DFT results

Crystal	System	Method	E$_{def}$(surface) [eV]	Adsorbate contribution to the deformation energy [eV]	ΔE$_{int}$ of the deformed adsorbate and slab [eV]	Dispersion component of the adsorption energy from the nonlocal correlation functional [eV]	Change in zero-point vibrational energy on adsorption [eV]	Maximum adsorbate vibrational wavenumber (harmonic approximation) [cm⁻¹]
PH3 adsorbed on hydroxylated α-Al2O3(0001), with 15.3 bridging OH per nm²	coverage 0.73 per nm², intact	r2SCAN+rVV10	0.02	0.01	-0.35	-0.14	0.05	2431
H2S adsorbed on α-cristobalite SiO2(101) with 4.9 F per nm²	coverage 0.61 per nm², intact	r2SCAN+rVV10	0.01	0.00	-0.26	-0.11	0.03	2709